DFT results

## cubic PtAl (space group P213), free-standing 0.73 nm thick (100) film, 6 atomic layers, both faces Al/Pt-terminated and cut 0.92 Å above the next Al/Pt layer, with 4.2 H atoms/nm² adsorbed in an ordered layer on the top face
PBEsol on rescaled r2SCAN geometries results
remark: this method missed its lab check on elements' work functions
work function Φ averaged over both faces: 4.79 eV